First-principles data

crystal; space group; theory; mean Rb Bader volume [Å3]; mean La Bader volume [Å3]; mean Nb Bader volume [Å3]; mean O Bader volume [Å3]
RbLa2NbO6; C2/m; DFT (r2SCAN); 22.8; 18.7; 10.4; 15.2